r2SCAN run on ordered Mg0.75Hg0.25Te0.75Se0.25 (space group R3m) finished: CBM effective mass = 0.16 m_0
PET-OMat-S (machine-learned potential) run on ordered AgAl0.25Ga0.75Te2 (space group P1) finished: shear sound speed (polycrystalline) = 1.579 km/s, Debye temperature from elastic constants = 167.2 K